Simulation summary

When the gas-phase dissociative ionization e⁻ + Ir(PF3)4 → Ir(PF3)3⁺ + PF3 + 2 e⁻ is calculated with B2GP-PLYP-D3(BJ)//ωB97X-D3(BJ) (remark: not checked against measurements), the thermochemical threshold energy at 0 K is 9.36 eV.
When the gas-phase dissociative electron attachment e⁻ + TaCl4(NHMe) → TaCl4 + NHMe⁻ is calculated with ωB97M-V//ωB97X-D3(BJ) (remark: not checked against measurements), the thermochemical threshold energy at 0 K is 2.97 eV.
When the gas-phase ion-pair formation e⁻ + dmae → (CH3)2NCH2CH2⁺ (rearranged) + O⁻ + e⁻ (parent molecule: 2-dimethylaminoethoxyl radical) is calculated with r2SCAN-D4//ωB97X-D3(BJ) (remark: not checked against measurements), the thermochemical threshold energy at 0 K is 7.53 eV.
When the gas-phase ion-pair formation e⁻ + SiH(CF3) → Si(CF3)⁺ (rearranged) + H⁻ + e⁻ is calculated with B2GP-PLYP-D3(BJ)//ωB97X-D3(BJ) (remark: not checked against measurements), the thermochemical threshold energy at 0 K is 9.21 eV.
When the dipolar dissociation (DD) channel e⁻ + MoFCl → F⁻ + [MoCl]⁺ + e⁻ (gas phase) is calculated with PBE0-D3(BJ)//ωB97X-D3(BJ) (remark: not checked against measurements), the thermochemical threshold energy at 0 K is 9.88 eV.
We ran B2GP-PLYP-D3(BJ)//ωB97X-D3(BJ) on the gas-phase electron-impact dissociative ionization AlH(SH) + e⁻ → H⁺ + Al(SH) + 2e⁻ (remark: not checked against measurements) and found that its thermochemical threshold energy at 0 K is 15.32 eV.
We ran B2GP-PLYP-D3(BJ)//ωB97X-D3(BJ) on the dissociative attachment process e + RuCl(NH2) → Cl + Ru(NH2)⁻ in the gas phase (remark: not checked against measurements; a ground state's spin is unsure) and found that its thermochemical threshold energy at 0 K is 3.39 eV.
We ran r2SCAN-D4//ωB97X-D3(BJ) on the gas-phase dissociative ionization e⁻ + HfCp(OH) → Hf(OH)⁺ + Cp + 2 e⁻ (remark: not checked against measurements) and found that its thermochemical threshold energy at 0 K is 10.72 eV.